Computed values

When a (001) slab of Mn-Fe-Co compound Mn6FeCo5 (Immm) (5.9 Å thick) is calculated with vdW-DF-C09, the work function is 4.7 eV.